Computed values

r2SCAN+D4 gives Au2Sb3 [P63/mmc] a formation energy from the elements of -0.02 eV per atom.
r2SCAN predicts that pyrochlore Ta$_2$Cd$_2$O$_7$ has an elastic shear modulus of 94 GPa and a Young's modulus of 239 GPa.
r2SCAN+rVV10 predicts that a Sc$_5$Sb$_2$Te$_2$(100) slab [Cmce] has a WF of 3.74 eV.
r2SCAN predicts that a SnPd$_6$Sb(211) slab [P4/mmm] has a WF of 4.54 eV.
r2SCAN+rVV10 gives Bi3SeBr7 [P3m1] a volume of 33.9 Å3/atom.
r2SCAN predicts that CaNi2Ge [P63/mmc] has a bulk elastic modulus of 82 GPa.
r2SCAN+rVV10 gives the (10-11) surface of TiBe2 [P6/mmm] a γ$_{surf}$ of 2.36 J/m2.
r2SCAN gives Ni$_3$Hf$_2$Si$_4$ [Cmce] an elastic shear modulus of 105 GPa and a Young's modulus of 266 GPa.